Task: estimate the PBE result for MoP [P-6m2].
Answer: E_form -0.68 eV per atom

Task: estimate the PBEsol result for a neutral Ga vacancy defect (VGa) (site 2 of 2) in Sc3InGa2N6 [Cm] (24-atom supercell, elemental reference states).
Answer: ΔEf 5.92 eV

Task: estimate the r2SCAN result for a neutral O vacancy defect (VO) (next to 6 Mg) in ordered Mg0.5Zn0.5O [R-3m] (periodic cell with 32 atoms).
Answer: mean radial displacement of the defect's first coordination shell (positive outward) 0.016 Å and largest displacement magnitude among host-lattice atoms 0.017 Å

Task: estimate the PBEsol result for the (1 1 0) face of WSnS2Te2 [Imm2] (5.4-Å-thick slab).
Answer: surface formation energy 0.29 J/m²

Task: estimate the rSCAN result for a neutral interstitial H atom (H_{i}) in AlN (aluminum-rich, 36 atoms/cell) (remark: doubtful: it includes the strain energy of another functional's geometry).
Answer: ΔEf 2.96 eV

Task: estimate the PET-OMat-S (machine-learned potential) result for the (11-20) surface of Cd2SSe [P3m1] (8.6 Å film).
Answer: surface formation energy 0.25 J/m²

Q: What does HSE06@PBE give for a sheet of In2NCl [Pmn2_1] (1L nanosheet)?
A: The theoretical bandgap is 1.82 eV.

Q: What does r2SCAN give for neutral Sn on the Ge site (SnGe) (site 6 of 6) in ordered Sn0.1Ge0.6Si0.3 [R3m] (30-atom supercell, elemental reference states)?
A: The ΔEf is 0.25 eV.